| Crystal | Space group | System | Method | Remark | Migration barrier for interstitial Cu along the easiest path, by HSE06 [eV] |
|---|---|---|---|---|---|
| Y2Si2O7 | P21/c | - | a search for hops corrected in HSE06 (with a learned potential, which alone relaxed some or all structures) | - | 0.644 |
| olivine MgFeSiO4 | - | ion: Cu, by: interstitial, directions: 1 | a search for hops corrected in HSE06 (with a learned potential, which alone relaxed some or all structures) | - | 0.76 |
| MgZr2O5 | Cmcm | ion: Cu, by: interstitial, directions: 1 | a search for hops corrected in HSE06 (with a learned potential, which alone relaxed some or all structures) | - | 1.124 |
| Ga3VO7 | R3m, No. 160 | - | a search for hops corrected in HSE06 (with a learned potential, which alone relaxed some or all structures) | - | 0.286 |
| zincblende GaN | F-43m, No. 216 | - | a search for hops corrected in HSE06 (with a learned potential, which alone relaxed some or all structures) | here with no correction for the supercell's size | 1.534 |
| Y3Sc2Ga3O12 | Ia-3d | - | HSE06 (on a learned potential's structures, which DFT didn't relax again where its forces were small, with any size correction from that potential's own relaxations, and in HSE06's lattice) | - | 0.643 |
| LiNdTi2O6 | Pmc21, No. 26 | - | HSE06 (on a learned potential's structures, which DFT didn't relax again where its forces were small, with any size correction from that potential's own relaxations, and in HSE06's lattice) | - | 0.195 |
| perovskite LaScO3 | - | ion: Cu, by: interstitial, directions: 1 | a search for hops corrected in HSE06 (with a learned potential, which alone relaxed some or all structures) | - | 0.41 |
| α-Ga4GeO8 | - | - | HSE06 (on a learned potential's structures, which DFT didn't relax again where its forces were small, with any size correction from that potential's own relaxations, and in HSE06's lattice) | - | 0.106 |
| MnSn(PO4)2 | P21/m | - | HSE06 (on a learned potential's structures, which DFT didn't relax again where its forces were small, with any size correction from that potential's own relaxations, and in HSE06's lattice) | - | 0.145 |
| Bi2MgMnO6 | P21/c | ion: Cu, by: interstitial, directions: 1 | a search for hops corrected in HSE06 (with a learned potential, which alone relaxed some or all structures) | here with no correction for the supercell's size | 1.128 |
| Ca2ZrO4 | Pbam, No. 55 | - | a search for hops corrected in HSE06 (with a learned potential, which alone relaxed some or all structures) | - | 0.329 |
| Ho2C2Se | C2/c, No. 15 | - | a search for hops corrected in HSE06 (with a learned potential, which alone relaxed some or all structures) | - | 0.885 |
| PbThN | P4/nmm, No. 129 | - | HSE06 (on a learned potential's structures, which DFT didn't relax again where its forces were small, with any size correction from that potential's own relaxations, and in HSE06's lattice) | - | 0.892 |
| Sr2MnSi2O7 | P-421m | - | HSE06 (on a learned potential's structures, which DFT didn't relax again where its forces were small, with any size correction from that potential's own relaxations, and in HSE06's lattice) | here with no correction for the supercell's size | 0.97 |
| SrNb2O6 | C2/c | - | HSE06 (on a learned potential's structures, which DFT didn't relax again where its forces were small, with any size correction from that potential's own relaxations, and in HSE06's lattice) | - | 0.632 |